Simulation summary

Crystal	Case	Method	Remark	Result
freestanding ZrO2 membrane with (-111) faces and 6 cation layers, derived from the monoclinic P21/c polymorph	bare, 1 Ce_Zr per 44 Å² cell, dopants in the second cation layer	PBEsol on r2SCAN+rVV10 geometries	not checked against measurements	E_sol(Ce) per Ce, fluorite CeO2 absorbed, monoclinic ZrO2 expelled 0.727 eV per Ce; doping-induced change in the vacuum level difference (dopant-side surface minus opposite surface) -0.02 eV
free-standing TiO2 in the rutile structure (P42/mnm, (110) slab, thickness = 6 cation layers)	1 Ce_Ti in a bare 2×1 cell of 38 Å², dopants in the first cation layer	LDA on r2SCAN+rVV10 geometries	not checked against measurements	solution energy (taking up fluorite CeO2 and giving off rutile TiO2) 1.139 eV per Ce; doping-induced change in the vacuum level difference (dopant-side surface minus opposite surface) -1.66 eV